Simulation summary

Within r²SCAN+rVV10//rev-vdW-DF2, the reaction Ir(C2H4)2(acac)* → Ir(C2H4)2* + acac* on Ir(211) precovered with 4.4 Al per nm² (1.82 nm² cell, acac: acetylacetonate) (remark: the same calculation in rev-vdW-DF2 missed its lab check on clean surfaces' barriers; the barrier may be far too high, as the path may not begin at the reactant's lowest pose; no saddle was found on the path; the clean surface's value is doubtful) is found to have a change in peak energy of the proposed reaction pathway from the clean surface, both referenced to the gas phase of 0.06 eV.
Within transition-state theory on r²SCAN+rVV10, one CO molecule in amorphous-phase GeSe2 (at one cell's bottleneck, centred 2.15 Å from the nearest atom of the undisturbed glass, closest contact C to Se 3.03 Å) (remark: not checked against measurements; a learned potential made the glass; uncertain by an order of magnitude or more; a real film may be far more permeable) is found to have a log10 P at 25 °C for that cell (dilute-gas permeability P in mol/(m·s·Pa)) of -22.5, a log10 P at 200 °C for that cell (dilute-gas permeability P in mol/(m·s·Pa)) of -19.6 and a log10 P at 400 °C for that cell (dilute-gas permeability P in mol/(m·s·Pa)) of -18.1.
Within transition-state theory with Eckart tunneling on ωB97M-V//ωB97X-D3(BJ), the gas-phase oxygen transfer NiCl2 + N2O → NiOCl2 + N2 (remark: this method missed its lab check on rates; needs a change of spin, so may be far slower; a path in another spin may be far faster; a far lower saddle may exist) is found to have a log10 of the rate constant in cm³ molecule⁻¹ s⁻¹ (100 °C, quintet path, high-pressure limit) of -47.9, a log10 of the rate constant in cm³ molecule⁻¹ s⁻¹ (200 °C, quintet path, high-pressure limit) of -40.0, a log10 of the rate constant in cm³ molecule⁻¹ s⁻¹ (300 °C, quintet path, high-pressure limit) of -34.9 and a log10 of the rate constant in cm³ molecule⁻¹ s⁻¹ (400 °C, quintet path, high-pressure limit) of -31.2.
interstitial fluorine in the (112)[1-10] symmetrical tilt boundary of θ-phase CuAl2 (1.21 solute atoms per nm²) was studied in r²SCAN + Landauer transport (remark: this method missed its lab check on pure metals' clean boundaries; may include another fault beside the boundary; a lower structure may exist; may not be converged), where its added area-specific resistance vs. the undoped boundary equals 0.12 fΩ m², its specific resistance equals 0.708 fΩ m², its average probability of electron reflection equals 41.3 % and its Landauer conductance per unit area equals 0.5837 ×10¹⁵ S/m².